Formula	Space group	Case	Theory	Remark	Result
NiVO₄	C2/c, monoclinic	neutral v_O center (3-fold site), 36-atom cell	r2SCAN	-	net μ_spin per cell 7.999 μB; maximum spin magnetic moment on a single atom 1.329 μB
wurtzite GaP	P6₃mc, hexagonal	substitutional vanadium on the Ga site, 1 in 18	PBEsol	-	net μ_spin per cell 2 μB; maximum spin magnetic moment on a single atom 1.610 μB
Sn₃Ge₂SiN₈	R3m, rhombohedral	neutral V_Ge center (6-fold site), 56-atom cell	PBEsol	doubtful: the moment doesn't fit the electron count, so bands are partly filled on this k-mesh	net μ_spin per cell 3.728 μB; maximum spin magnetic moment on a single atom 0.311 μB
Sr₂CaO₃	Fddd, orthorhombic	Na_Ca center, 1 in 4	r2SCAN	-	net μ_spin per cell 0.998 μB; maximum spin magnetic moment on a single atom 0.111 μB
wurtsalt ZnZrN₂	-	Ge_N center (6-fold site), 1 in 18	PBEsol	-	net μ_spin per cell 1 μB; maximum spin magnetic moment on a single atom 0.228 μB
In₅Ga₂P₂As₅	Cm, monoclinic	Pb_In center (site 1 of 5), 1 in 20	r2SCAN	doubtful	net μ_spin per cell 0.333 μB; maximum spin magnetic moment on a single atom 0.042 μB
Ca₂Ru₃O₈	P1, triclinic	Sb_Ru center (site 2 of 3), 1 in 6	TASK	-	net μ_spin per cell 5 μB; maximum spin magnetic moment on a single atom 1.574 μB
Ni₇Si	Fm3̄m, cubic	neutral Cᵢ center, 32-atom cell	r2SCAN+rVV10	doubtful	net μ_spin per cell 12.22 μB